Calculated properties

the reaction Ta(N(CH3)2)4(NH)* → Ta(N(CH3)2)4N* + H* on N-terminated ε-TaN(10-11) was studied in RPBE//rev-vdW-DF2 (remark: this method puts whole depositions too far uphill), where its reaction energy E_rxn, non-interacting separate adsorbates equals -0.92 eV.

The reaction SiH2* → Si* + H2(g) (elimination from an adsorbed fragment; the group's H leaves with one of its own H atoms) bridging neighbouring atoms of two dimers in one row (Si and Si) on otherwise unpassivated Si(001)-(2×1) (2.36 nm² cell) was studied in HSE06-D3(BJ)//r2SCAN+rVV10 (remark: not checked against measurements; the reference surface relaxed to a lower form), where its energy change of reaction, final state = separated products equals 1.29 eV, its ΔE_rxn (adsorbed products, before desorption) equals 1.25 eV and its E_des (product) equals 0.04 eV.

Within rev-vdW-DF2, Ta(cyclo[CCHCHCHCH])* → Ta* + cyclo[CCHCHCHCH]* on Si-terminated TaSi2(10-12) (remark: this method puts whole depositions too far uphill) is found to have a reaction energy E_rxn, non-interacting separate adsorbates of 2.03 eV.

C2H5_ads → CH3_ads + CH2_ads on Mo2N(001) (β phase, Mo/N surface termination) was studied in rev-vdW-DF2 (remark: not checked against measurements), where its reaction energy E_rxn, non-interacting separate adsorbates equals -0.12 eV.

Within r2SCAN+rVV10, the reaction Si-O + HCl → Si-Cl + H-O of one molecule with one Si-O bond in organosilicate glass (SiCOH) with one methyl group to three Si (modelled as Si30C10O55H30) (at one 1.62 Å bond picked as typical, with the attacked Si bonded to 4 O, and the leaving O to 2 Si at an angle of 132° to the bond) (remark: this method missed its lab check on reaction energies; the glass is a bond-switching model) is found to have a reaction energy relative to the gas-phase molecule and the pristine glass (negative = exothermic) of 0.56 eV.

the decomposition of surface-bound Si2H6 to surface-bound SiH3SiH2 and H on Mo(110) with 10.7 coadsorbed F atoms per nm² (1.12 nm² cell) was studied in rev-vdW-DF2 (remark: not checked against measurements; the layer rearranges into a higher form than its reference, and a lower one may exist; an adsorbed state may be short-lived; it may split as it lands; the layer has a lower arrangement that the search missed), where its reaction energy E_rxn, non-interacting separate adsorbates equals -2.02 eV.

Within rev-vdW-DF2, the reaction CH2C(CH2)NH2* → CH2C(CH2)NH* + H* on Ni-terminated δ-Ni2Si(100) (axes b < a < c) (remark: not checked against measurements) is found to have a reaction energy E_rxn, non-interacting separate adsorbates of 0.51 eV.

Within optB88-vdW//rev-vdW-DF2, Rh(CH2CHCH2)2* dissociation into Rh(CH2CHCH2)* and CH2CHCH2* on Rh(211) (remark: this method puts whole depositions too far uphill) is found to have a reaction energy E_rxn, non-interacting separate adsorbates of -0.57 eV.